We ran HSE06 on a (100)-oriented surface of In2AlPSb2 [I-4m2] (8.8 Å slab) and found that its electron affinity (EA) is 3.73 eV.
When SiS2 [P21/c] is calculated with HSEsol, the CBM effective mass is 0.54 m_e.
When Ge substituting for Sn in Ga2SnBi2 [I4/mmm] (1 in every 5 substituted) is calculated with PBEsol, the substitution energy E_sub is 0.32 eV.
We ran HSE06+D3 on Sn2SSe3 [Cm] and found that its computed energy gap is 1.54 eV.
We ran LDA on Ta2Mo2CN [P-3m1] and found that its density of states within about 0.2 eV of the Fermi energy is 0.545 states/eV per atom.
When a neutral Au vacancy (site 5 of 5) in PdAu12Ag3 [P4/mmm] (pure-element reservoirs, 32-atom supercell) is calculated with r2SCAN, the formation enthalpy is 0.54 eV.
We ran optB88-vdW on a (100)-oriented surface of Ba2As [I4/mmm] (7.4 Å slab) (remark: doubtful: it includes the strain energy of another functional's geometry) and found that its E_surf is 0.50 J/m^2.
When Pb substituting for Al (site 1 of 2) in InAl2P3 [R3] (1 in 16) is calculated with Hartree-Fock, the total magnetization of the cell is 1 μB and the largest local magnetic moment (spin contribution) is 0.211 μB.
We ran LDA on a sheet of TaMoTe4 [Pmn21] (1 layer) and found that its cleavage energy is 0.42 J/m^2.
When a (311)-oriented surface of L12 CrPt3 (7.0 Å slab) is calculated with HSE06 (remark: doubtful), the work function φ is 5.08 eV.
When a (010)-oriented surface of PbCd2Se3 [C2/c] (12.3 Å slab) is calculated with HSE12, the IP is 5.26 eV.
We ran PBEsol on Ca6Mg2O [Fm-3m] and found that its bulk modulus B is 30 GPa.
We ran rev-vdW-DF2 on a sheet of GeBi2Se4 [R3m] (1 layer) and found that its cleavage energy is 0.38 J/m^2.
We ran PBEsol on Y8GaP3Se4 [R-3m] and found that its density of states within about 0.4 eV of the Fermi energy is 0.307 states/eV per atom.
We ran MACE-MPA-0 (machine-learned potential) on MgLaGa2Al [I-4m2] (remark: without LO-TO splitting) and found that its highest-frequency Γ mode without LO–TO splitting is 258 cm⁻¹.
We ran HSE06 on a neutral P-on-Ga antisite (site 4 of 4) in ordered In0.2Ga0.8P0.8As0.2 [R3m] (30-atom host supercell) and found that its computed maximum gap around the Fermi energy is 0.580 eV and its computed highest occupied to lowest unoccupied eigenvalue gap is 0.580 eV.
We ran r2SCAN on a (11-20)-oriented surface of La2IrAg [R-3m] (8.4 Å slab) and found that its nearest-neighbor distance averaged over all atoms is 2.857 Å, its height difference between the highest and lowest nuclei in the film is 6.800 Å and its shortest interatomic contact is 2.730 Å.
When 1T-SiTe2 [P-3m1] is calculated with r2SCAN+D3(BJ), the density of states within about 0.4 eV of the Fermi energy is 0.388 states/eV per atom.
We ran HSE06 on Se substituting for Br in LiBr [P42/mnm] (1 in 16) (remark: doubtful: it includes the strain energy of another functional's geometry) and found that its substitution energy E_sub is 2.72 eV.
We ran HSE06 on the (100) surface of gamma-TeO2 [P212121] (4.3 Å film) and found that its E_surf is 0.11 J/m^2.
When the (110) surface of MgYCu2 [Fm-3m] (11.6 Å film) is calculated with rev-vdW-DF2, the work function φ is 3.46 eV.
We ran LDA on a (110)-oriented surface of Zr2TaRh [P4/mmm] (9.3 Å slab) (remark: doubtful: it includes the strain energy of another functional's geometry) and found that its E_surf is 2.06 J/m^2.
When a neutral Mg self-interstitial in Mg14InSn [P4/mmm] (pure-element reservoirs, 32-atom supercell) is calculated with MACE-MPA-0 (machine-learned potential), the formation enthalpy is 1.79 eV.
When a (11-20)-oriented surface of Co2PtTe6 [P-31m] (13.4 Å slab) is calculated with r2SCAN, the work function φ is 5.18 eV.